compound & case & method & remark & result \\
\hline
the reaction HBr* → Br* + H* on Si-terminated C54-TiSi2(111) precovered with 18.4 Si per nm² & 1.36 nm² cell & harmonic transition-state theory on r2SCAN+rVV10//rev-vdW-DF2 & the same calculation in rev-vdW-DF2 missed its lab check on clean surfaces' barriers; the surface itself rearranges; the layer rearranges into a lower form than its reference; the layer is metastable; a lower path, on which other bonds change too, may exist & log10 of the reaction probability per collision from the gas (300 °C) 0.0 \\
initially bare Si(100), with buckled dimers (p(2×2)), after adsorbing 6.8 HBr per nm² & 1.18 nm² cell & r2SCAN+rVV10 & a rebuilt layer, which a real surface needn't reach & mean Bader charge (added Br bonded to 1 Si) -0.68 e; mean Br-Si bond length (added Br bonded to 1 Si) 2.231 Å \\
amorphous 3:1:2 indium-gallium-zinc oxide & O atom (of a hydroxyl; neighbours Ga at 1.92 Å (which has 5 O), Zn at 1.94 Å (5 O); H at 0.988 Å; 0.99 Å from the defect) at an O vacancy holding two H (charge +2; as one H on metal and a hydroxyl; the missing O was bonded to 2 In and 1 Ga; nearest metals In at 2.1 Å, In at 2.4 Å, Ga at 2.4 Å, Ga at 3.2 Å and Zn at 3.5 Å) & HSE06 on r2SCAN geometries & such values missed their lab check; a learned potential made the glass & quadrupole coupling C_Q of ¹⁷O -5.02 MHz; field-gradient asymmetry η 0.40 \\
gas-phase dissociation GeCl2(OiPr)⁺ → GeCl2 + OiPr⁺ (rearranged) & - & ωB97M-V//ωB97X-D3(BJ) & not checked against measurements; the ion is at best metastable & dissociation energy at 0 K -0.57 eV \\
CO2 adsorbed on fluorinated monoclinic HfO2(001), with 7.6 bridging F per nm² & coverage 0.95 per nm², intact & HSE06-D3//r2SCAN+rVV10 & not checked against measurements; one of several forms of this termination; the surface is metastable, as it has a lower form & adsorption energy (negative if bound) -0.52 eV \\
α-Al2O3(0001) (hydroxylated, bridging OH: 15.3 nm⁻²) & band of the O-H stretch of weakly hydrogen-bonded OH bonded to two Al (the higher in wavenumber of 2 such; one mode per cell) at the reacting site after the step O-H* + SiMe2(NMe2)2 → O-SiMe2(NMe2)* + HNMe2, cell area 1.4 nm² & GGA-PBEsol & the product may have lower forms & mean length of the stretching bonds 0.967 Å \\
antipolar orthorhombic (Pbca) ZrO2 with Mg on 3.12% of the cation sites and compensating vacancies on 1.56% of the O sites & clamped to the polar phase's (001) plane at -3% biaxial strain, in its own lowest orientation, one quasi-random Zr31MgO63 cell & r2SCAN+rVV10 & not checked against measurements & shortest edge of the pseudocubic cell 4.907 Å; middle edge of the pseudocubic cell 5.103 Å; longest edge of the pseudocubic cell 5.302 Å \\
amorphous InGaZnO4 (cooled at 3 K/ps) & O atom (neighbours Ga at 1.80 Å (which has 4 O), Zn at 1.99 Å (4 O), In at 2.16 Å (6 O)), defect-free, quenched sample 2, 1 eV broadening, energy scale calibrated to ZnO's measured peak & r2SCAN with a full core hole & such values missed their lab check; a learned potential made the glass & onset of the O K-edge absorption (where the cross-section reaches 0.25 Mb) 532.13 eV; centroid of the O K-edge absorption (over 528 to 548 eV) 538.49 eV; peak energy of the O K-edge absorption (1st of 3 peaks) 534.0 eV; peak energy of the O K-edge absorption (2nd of 3 peaks) 537.7 eV; peak energy of the O K-edge absorption (3rd of 3 peaks) 546.4 eV \\
Mo(OH)* + H* → Mo* + H2O* on Mo(321) & - & optB88-vdW//rev-vdW-DF2 & this method puts whole depositions too far uphill & reaction energy (each species adsorbed separately) 1.54 eV \\
free pair of neutral krypton and platinum atoms & pair energy minus the sum of the isolated-atom energies, lowest state found & scalar-relativistic ωB97M-V & not checked against measurements; lacks spin-orbit coupling, which matters here & interaction energy (1.8 Å apart) 5.060 eV; interaction energy (2 Å apart) 1.387 eV; interaction energy (2.2 Å apart) 0.139 eV; interaction energy (2.4 Å apart) -0.157 eV; interaction energy (2.6 Å apart) -0.133 eV \\
0°-aligned MoS2 bilayer undergoing interlayer slip from AbA-BcB to AbA-CaC stacking & at 4 GPa vertical pressure, sites listed from the bottom up, capitals for anions & rev-vdW-DF2 & not checked against measurements; sensitive to the choice of valence shells & sliding barrier 39.53 meV per unit cell; sliding barrier per area 4.561 meV/Å²; peak interlayer shear stress 1253 MPa \\
GaN (wurtzite), Y content 16.7% of cation sites & (0001) monodomain film, in-plane biaxial strain -2%, a single quasi-random Ga40Y8N48 configuration & GGA-PBEsol & the same calculation in r2SCAN+rVV10 missed its lab check & piezoelectric constant d33,f of a clamped film (along its normal) 2.87 pm/V \\
one Si atom on free-standing graphene with a divacancy & - & RPBE-D3(0) on r2SCAN+rVV10 geometries & barely checked against measurements & binding energy (at its deepest site, against the free atom, positive if bound) 6.91 eV \\
the aqueous oxidation of the Si-C bond of Si(OH)3-CH3 (a cluster model of a low-k organosilicate) by HO2⁻ & 3 further explicit waters, etchant at 1 mol/L, multistep oxidation & ωB97M-V/SMD//B3LYP-D4 & this method missed its lab check; the change with temperature is unreliable; probably too high, as this functional overestimates saddles with a long O-O bond & Gibbs energy barrier at 80 °C (largest rise from the reactants or any minimum reached first) 130.5 kJ/mol; log10 of the Eyring rate per bond in s⁻¹ (80 °C, 1 mol/L of etchant) -6.4 \\
gaseous Sb(SiMe3)3 & name: tris(trimethylsilyl)antimony & ωB97X-D3(BJ) & - & Sb-Si distance (center to ligand) 2.523 Å; Si-Sb-Si angle 98 degrees \\
gas-phase reaction C6H5NH2 + cyclo[OSiH2OSiH2OSiH2] → C6H5NHSiH2OSiH2OSiH2OH & second reactant: a molecular model of a siloxane ring of three Si; surface modeled: silica & PW6B95-D3(BJ)//ωB97X-D3(BJ) & not checked against measurements & reaction enthalpy at 298 K 6.2 kJ/mol \\
w-Al0.67Sc0.33N(0001) capacitor (Mo(110) electrodes, shorted, V = 0) & 8 cation planes thick, ordered alloy with zigzag chains of the rarer cation, bcc Mo strained to fit the film, abrupt single-domain model, with 1 N added for each outermost cation at its top interface, polarized away from the top interface, at the interface that the polarization points away from & r2SCAN+rVV10 & not checked against measurements; an electrode reconstructed & distance from the film's outermost cations to the electrode's first plane 3.14 Å; buckling of the electrode's first plane 1.45 Å; Bader charge of the nearer half of the electrode 15.87 e/nm²; mean Bader charge of the film's outermost N -1.63 e; greatest height of the film's N beyond its outermost cations 4.11 Å \\
the reaction Co(NO)* → Co* + NO* on Co(0001) & - & harmonic transition-state theory on rev-vdW-DF2 & this method missed its lab check on barriers & log10 of the backward rate constant in s⁻¹ (300 °C, per site at unit coverages) 10.2 \\
the reaction acac* + CH3OH* → Hacac* + CH3O* on Pt(111) & Hacac: acetylacetone (enol), acac: acetylacetonate & rev-vdW-DF2 & - & O-H distance in the transition state (breaking bond) 1.22 Å; O-H distance in the transition state (forming bond) 1.22 Å; magnitude of the transition state's imaginary frequency (rigid slab) 756 cm-1; net Bader charge on the adsorbate in the transition state -0.27 e; zero-point correction to the forward barrier -0.12 eV \\
amorphous In-Zn oxide (In:Zn = 1:1) & O atom (bonded to 2 In and 2 Zn; 3.34 Å from the defect) at an O vacancy holding two H (charge +2; as one H on metal and a hydroxyl; the missing O was bonded to 3 In and 1 Zn; nearest metals Zn at 1.9 Å, In at 2.2 Å, In at 2.2 Å, In at 2.7 Å and Zn at 3.3 Å) & r²SCAN & such values missed their lab check; a learned potential made the glass; the structure isn't a minimum in HSE06 & quadrupole coupling C_Q of ¹⁷O -2.73 MHz; field-gradient asymmetry η 0.84 \\
gas-phase reaction SiBr2 → SiBr + Br & - & optB88-vdW//PBE0-D3(BJ) & - & reaction enthalpy at 298 K 358.9 kJ/mol \\
cleavage of Al(CH3)Br* into AlBr* and CH3* on γ-TiAl(110) terminated by Al & - & optB88-vdW//rev-vdW-DF2 & the same calculation in rev-vdW-DF2 missed its lab check & activation barrier from the adsorbed reactant 0.41 eV \\
free-standing wurtzite (P6_3mc) ZnO(0001) slab with 2 cation layers & 2×2 cell (36 Å²), adsorbed ion pairs at 2 per cell, F⁻ on the positive face, H⁺ on the negative face & LDA on r2SCAN+rVV10 geometries & not checked against measurements; sensitive to the arrangement of H & vacuum level at the polarization's positive face minus that at its negative face 1.77 eV \\
chlorine substituting for oxygen in amorphous indium gallium oxide with In:Ga = 1:5 & O site, d(O–Ga) = 1.85, 1.86 Å and d(O–In) = 2.18 Å in the pristine structure, EF = E_CBM, chemical potentials from ½Cl2 and ½O2 & DD-PBE0 & a learned potential made the glass; not checked against measurements; one site in one model; includes a lasting rearrangement of the glass & formation energy (charge -1) 2.98 eV \\